Calculations on the reaction Rh(acac)(cod)* → Rh(CH3C(O)CHC(CH2)O)(cod)* + H* on Rh(211) precovered with 1.1 acac per nm² (1.78 nm² cell, acac: acetylacetonate, cod: 1,5-cyclooctadiene) with r²SCAN+rVV10//rev-vdW-DF2 (remark: the same calculation in rev-vdW-DF2 missed its lab check on clean surfaces' barriers; the slab's lower magnetic state isn't used) yield an activation barrier from the adsorbed reactant of 0.37 eV and an energy of the transition state relative to the gas-phase reactant of -3.83 eV.
Calculations on the O-transfer step from adsorbed IrO(CH2CHCH2) to the Ir(100) surface, IrO(CH2CHCH2)* → Ir(CH2CHCH2)* + O* with r²SCAN+rVV10//rev-vdW-DF2 (remark: the same calculation in rev-vdW-DF2 missed its lab check) yield an activation barrier from the adsorbed reactant of 0.72 eV.